NiIrGe₂ (P2₁, No. 4), (100)-oriented surface, NSP calculation | r2SCAN+rVV10 | work function 4.72 eV
CsYTe₄ (P4/nmm, No. 129), (113)-oriented surface | r2SCAN+rVV10 | work function 3.91 eV